First-principles data

Crystal	Case	Method	Remark	Result
methyl-terminated amorphous SiO₂ with residual OH (2.8 Si-CH₃ and 1.4 OH per nm²), a model of SiOCH	reaction OH* + phenol → OPh* + H2O, 1.45 nm² cell	rev-vdW-DF2//r2SCAN+rVV10	r2SCAN+rVV10 missed its lab check on barriers; one patch of a glass that a learned potential made; the slab may have a lower form	activation energy from the adsorbed state 1.47 eV; TS energy relative to separated reactants 0.67 eV
H-terminated Ge(001)-(2×1) except at the reaction site	reaction Si2H6(g) → Si2H5* + H* (dissociative adsorption) at the two atoms of one dimer (bare Ge and bare Ge), 2.56 nm² cell	HSE06-D3(BJ)//r2SCAN+rVV10	r2SCAN+rVV10 missed its lab check on barriers	activation barrier relative to the adsorbed state 0.56 eV; transition state energy with respect to the isolated reactants -0.11 eV; ΔE‡_rev 1.84 eV; Ea,overall (largest energy increase from any state to a later one) 0.56 eV
β-Si₃N₄(0001) surface with 6.0 NH₂ groups and 6.0 NH groups per nm²	etch step (*N)2(*NH)Si(OCH3) + HF(g) + H2O(g) → (*N)2(*NH)SiF + CH3OH(g) + H2O(g) (HF replacing OCH3, with H2O as the proton's relay), 1.50 nm² cell	HSE06-D3(BJ)//r2SCAN+rVV10 with a CCSD(T) cluster correction	r2SCAN+rVV10 missed its lab check on barriers; a lower path may exist	activation barrier relative to the adsorbed reactants 1.79 eV; barrier height relative to the separated reactants 0.65 eV; ΔE‡_rev (adsorbed products → TS) 1.91 eV
H-terminated Si(111)	reaction BH3(g) + H* → BH2* + H2(g) (exchange with a surface group; the two bonds swap partners) at a surface Si atom, 1.15 nm² cell	HSE06-D3(BJ)//r2SCAN+rVV10	not checked against measurements; a higher saddle may lie on the way; no saddle was found	activation barrier relative to the adsorbed state 0.90 eV
(0001)-oriented Ru with a (2×2) superstructure of hcp-bound O (one O per four surface Ru atoms)	reaction aniline → C6H7N* (in which its C bonds to the surface's O), 1.01 nm² cell	rev-vdW-DF2//r2SCAN+rVV10	r2SCAN+rVV10 missed its lab check on barriers	activation energy from the adsorbed state 1.04 eV; TS energy relative to separated reactants -0.51 eV
Si(001) 2×1 surface with the first layer replaced by Ge, without co-adsorbates	reaction SiHCl* → Si* + HCl(g) (elimination from an adsorbed fragment; the group's Cl leaves with one of its own H atoms) bridging neighbouring atoms of two dimers in one row (Ge and Ge), 2.36 nm² cell	HSE06-D3(BJ)//r2SCAN+rVV10	not checked against measurements; a lower path may exist; the products lie above the transition state; the saddle covers only part of the step	barrier height with respect to the start of the path 1.08 eV; overall energy barrier including desorption (largest rise from any state to a later one) 1.86 eV
4H-SiC(0001̄) with H on all other sites	reaction SiHCl3(g) → SiCl3* + H* (dissociative adsorption) at two neighbouring top atoms (bare C and bare C), 0.98 nm² cell	r2SCAN+rVV10	this method missed its lab check on barriers; a barrierless path may exist; a spin crossing wasn't calculated	activation barrier relative to the adsorbed state 0.09 eV; transition state energy with respect to the isolated reactants -0.31 eV; ΔE‡_rev 4.02 eV; Ea,overall (largest energy increase from any state to a later one) 0.09 eV